{"formula": "amorphous In-Ga-O with In:Ga = 1:2", "case": "In atom (bonded to 5 O and 1 H; to 5 O without the defect; 2.04 Å from the defect) at an O vacancy holding one H (charge +1; as H on metal; the missing O was bonded to 3 In and 1 Ga; nearest metals Ga at 1.9 Å, In at 2.1 Å, In at 2.3 Å, In at 2.7 Å and In at 3.6 Å)", "xc": "LAK on r2SCAN geometries", "remark": "such values missed their lab check, which had only other elements; a learned potential made the glass", "indium-115 quadrupolar coupling C_Q [MHz]": 182}
{"formula": "amorphous In-Zn-O with In:Zn = 5:1", "case": "In atom (bonded to 6 O at 2.14 to 2.26 Å), pristine structure from quench run 7", "xc": "DFT (r2SCAN)", "remark": "such values missed their lab check, which had only other elements; a learned potential made the glass", "indium-115 quadrupolar coupling C_Q [MHz]": 99, "quadrupolar asymmetry": 0.52}
{"formula": "amorphous In-Ga-O with In:Ga = 2:1", "case": "In atom (bonded to 6 O; 2.63 Å from the defect) at interstitial H (charge +1; as a hydroxyl; nearest metals In at 2.5 Å, Ga at 2.6 Å, In at 2.6 Å, Ga at 2.8 Å and In at 2.8 Å)", "xc": "DFT (r2SCAN)", "remark": "such values missed their lab check, which had only other elements; a learned potential made the glass; the sign means little, as η is near 1", "indium-115 quadrupolar coupling C_Q [MHz]": 68, "quadrupolar asymmetry": 0.92}
{"formula": "amorphous In-Zn-O with In:Zn = 2:1", "case": "In atom (bonded to 6 O; 3.11 Å from the defect) at interstitial H (charge -1; as H on metal; nearest metals In at 1.9 Å, In at 1.9 Å, In at 2.5 Å, In at 3.1 Å and In at 3.4 Å)", "xc": "LAK on r2SCAN geometries", "remark": "such values missed their lab check, which had only other elements; a learned potential made the glass; the structure isn't a minimum in HSE06; usually not the lowest form at this charge; includes a lasting rearrangement of the glass", "indium-115 quadrupolar coupling C_Q [MHz]": 191}
{"formula": "amorphous In-Ga-O with In:Ga = 1:1", "case": "In atom (bonded to 5 O and 1 H; to 5 O without the defect; 1.99 Å from the defect) at an O vacancy holding one H (charge -1; as H on metal; the missing O was bonded to 1 In and 2 Ga; nearest metals Ga at 1.6 Å, Ga at 1.6 Å, In at 2.3 Å, In at 3.4 Å and Ga at 3.6 Å)", "xc": "DFT (r2SCAN)", "remark": "such values missed their lab check, which had only other elements; a learned potential made the glass; metals trap two of the electrons, and in HSE06 such forms are almost never as stable as charge +1", "indium-115 quadrupolar coupling C_Q [MHz]": -273, "quadrupolar asymmetry": 0.59}
{"formula": "amorphous In-Ga-O with In:Ga = 3:1", "case": "In atom (bonded to 5 O; to 6 O without the defect; 2.59 Å from the defect) at an O vacancy (charge 0; the missing O was bonded to 4 In; nearest metals In at 1.7 Å, In at 2.3 Å, In at 2.6 Å, In at 2.7 Å and Ga at 2.9 Å)", "xc": "DFT (r2SCAN)", "remark": "such values missed their lab check, which had only other elements; a learned potential made the glass; it may ionize in a larger cell", "indium-115 quadrupolar coupling C_Q [MHz]": 172, "quadrupolar asymmetry": 0.25}
{"formula": "glassy In2O3", "case": "In atom (bonded to 6 O; 2.42 Å from the defect) at an O vacancy holding two H (charge +2; as one H on metal and a hydroxyl; the missing O was bonded to 4 In; nearest metals In at 2.0 Å, In at 2.3 Å, In at 2.4 Å, In at 2.9 Å and In at 4.0 Å)", "xc": "LAK on r2SCAN geometries", "remark": "such values missed their lab check, which had only other elements; a learned potential made the glass", "indium-115 quadrupolar coupling C_Q [MHz]": 242}
{"formula": "amorphous InGaZnO_x (In/Ga/Zn molar ratio 3/1/1)", "case": "In atom (bonded to 4 O and 1 H; to 5 O without the defect; 1.77 Å from the defect) at an O vacancy holding one H (charge -1; as H on metal; the missing O was bonded to 2 In and 2 Zn; nearest metals Zn at 1.7 Å, In at 1.9 Å, Zn at 2.2 Å, In at 2.4 Å and Zn at 3.3 Å)", "xc": "LAK on r2SCAN geometries", "remark": "such values missed their lab check, which had only other elements; a learned potential made the glass; it may ionize in a larger cell; metals trap two of the electrons, and in HSE06 such forms are almost never as stable as charge +1", "indium-115 quadrupolar coupling C_Q [MHz]": 217}
{"formula": "amorphous In-Ga-Zn oxide (In:Ga:Zn = 10:1:1)", "case": "In atom (bonded to 6 O; 3.87 Å from the defect) at an O vacancy with one H 3.6 Å away (charge -1; as H on metal; the missing O was bonded to 3 In and 1 Zn; the metals nearest to the vacant site are In at 1.7 Å, In at 2.0 Å, In at 2.3 Å, In at 3.5 Å and In at 3.9 Å)", "xc": "HSE06 on r2SCAN geometries", "remark": "such values missed their lab check, which had only other elements; a learned potential made the glass; it may ionize in a larger cell; metals trap two of the electrons, and in HSE06 such forms are almost never as stable as charge +1", "indium-115 quadrupolar coupling C_Q [MHz]": -245}
{"formula": "amorphous InGaZnO_x (In/Ga/Zn molar ratio 2/3/1)", "case": "In atom (bonded to 6 O at 2.05 to 2.30 Å), pristine structure from quench run 4", "xc": "DFT (r2SCAN)", "remark": "such values missed their lab check, which had only other elements; a learned potential made the glass; the sign means little, as η is near 1", "indium-115 quadrupolar coupling C_Q [MHz]": -214, "quadrupolar asymmetry": 0.90}
{"formula": "amorphous In-Ga-Zn oxide (In:Ga:Zn = 2:1:2)", "case": "In atom (bonded to 6 O; 3.86 Å from the defect) at an O vacancy holding one H (charge +1; as H on metal; the missing O was bonded to 2 Ga and 1 Zn; nearest metals Ga at 1.7 Å, Zn at 2.1 Å, Ga at 2.8 Å, Zn at 2.9 Å and In at 3.4 Å)", "xc": "HSE06 on r2SCAN geometries", "remark": "such values missed their lab check, which had only other elements; a learned potential made the glass; includes a lasting rearrangement of the glass", "indium-115 quadrupolar coupling C_Q [MHz]": 213}
{"formula": "amorphous In-Ga-O with In:Ga = 1:5", "case": "In atom (bonded to 5 O; 3.45 Å from the defect) at an O vacancy (charge 0; the missing O was bonded to 3 Ga; nearest metals Ga at 1.5 Å, Ga at 1.6 Å, Ga at 2.3 Å, In at 3.5 Å and Ga at 3.7 Å)", "xc": "HSE06 on r2SCAN geometries", "remark": "such values missed their lab check, which had only other elements; a learned potential made the glass", "indium-115 quadrupolar coupling C_Q [MHz]": 245}
{"formula": "amorphous phase of InGaZnO4 (3 K/ps quench)", "case": "In atom (bonded to 5 O; 2.97 Å from the defect) at an O vacancy with one H 3.7 Å away (charge -1; as H on metal; the missing O was bonded to 1 In, 1 Ga and 2 Zn; the metals nearest to the vacant site are Ga at 1.2 Å, Ga at 1.7 Å, Ga at 2.8 Å, Zn at 3.0 Å and In at 3.3 Å)", "xc": "HSE06 on r2SCAN geometries", "remark": "such values missed their lab check, which had only other elements; a learned potential made the glass; it may ionize in a larger cell; metals trap two of the electrons, and in HSE06 such forms are almost never as stable as charge +1", "indium-115 quadrupolar coupling C_Q [MHz]": -142}
{"formula": "amorphous In-Zn-O with In:Zn = 1:1", "case": "In atom (bonded to 6 O at 2.08 to 2.26 Å), pristine structure from quench run 5", "xc": "HSE06 on r2SCAN geometries", "remark": "such values missed their lab check, which had only other elements; a learned potential made the glass", "indium-115 quadrupolar coupling C_Q [MHz]": -198}